Computed values

DFT-PBE predicts that the (001) surface plane of face-centered cubic Ir (thickness t = 7.7 Å) has a workfunction of 5.6 eV. In experiments on it, the work function is 5.67 eV (fcc, single crystal, (001) face).

DFT-PBEsol predicts that the (110) surface plane of B11 ZrAg (thickness t = 7.3 Å) has a workfunction of 4.1 eV.